Computed values

crystal  symmetry  system  theory  remark  result
Fe  Fm-3m  (110) surface, 9.6 Å film  DFT (PBEsol)  doubtful  nearest-neighbor distance averaged over all atoms 2.322 angstrom; distance between the top and bottom atomic planes of the slab 8.157 angstrom; shortest nearest-neighbor distance 2.289 angstrom
matlockite-type PbFBr  -  nanosheet, layer count 1  vdW-DF  -  electron affinity χ 4.48 eV